Calculated properties

r2SCAN run on FeB-type titanium monosilicide(100) surface, 6.5 Å slab finished: E_vac − E_CBM = 2.92 eV
PBEsol run on ordered Sn₀.₃₇₅Si₀.₆₂₅ (Amm2, no. 38) finished: a-axis lattice constant = 4.142 Å, b = 8.200 Å, c-axis lattice parameter = 11.75 Å
PBEsol run on LiSi₂N₃ (Cmc2₁, no. 36) finished: ΔHf = -1.30 eV atom⁻¹
PET-MAD-S 1.6+D3(BJ) (machine-learned potential) run on Hf3S4Se2 (C2/m) finished: GH = 19.88 GPa, aggregate Young's modulus Y (VRH) = 48.90 GPa